DFT results

(001)-oriented Nb2HgZn5 surface (space group P4/mmm, no. 123) by r2SCAN meta-GGA => r2SCAN E_ads(CH4, molecular) -0.19 eV
(130)-oriented CaTi2O4 surface (space group Cmcm, no. 63) by r2SCAN meta-GGA => r2SCAN E_ads(CH4, molecular) -0.11 eV
(112)-oriented ScNiGa2 surface (space group Cmcm, no. 63) by r2SCAN meta-GGA => r2SCAN E_ads(CH4, molecular) -0.16 eV
(110)-oriented TiIr4Zn3 surface (space group Im-3m, no. 229) by r2SCAN meta-GGA => r2SCAN E_ads(CH4, molecular) -0.12 eV